Calculations on antifluorite Mg2C with r2SCAN yield a volume of 13 Å³/atom.